Simulation summary

Compound & System & Theory & Remark & Mo 3d5/2 binding energy (referenced to the Fermi level, calibrated to one measured line) [eV] & Mo 3d5/2 core-level shift with respect to the substrate line [eV] \\
\hline
Mo(110), with half a layer of O in threefold hollows (2×1) & surface Mo atom (bonded to O and 10 Mo, and to C of the adsorbate; 1.0 Å below the adsorbate-free surface's top heavy atom) beside intact adsorbed tricarbonyl(2,3-dimethylbutadiene)ruthenium, coverage 0.89 per nm² & RPBE ΔSCF on r2SCAN+rVV10 geometries & its lab check passed, but had no case like this; at best metastable, as a reacted form is lower & 228.21 & 0.32 \\